{"compound": "TiNb8", "space_group": "I4/mmm", "system": "Ta substituting for Nb (next to 6 Nb and 2 Ti), 1 in 24", "method": "r²SCAN+D3(BJ)", "D(E) averaged from about 0.4 eV below to about 0.4 eV above E_F [states/eV per atom]": 1.383}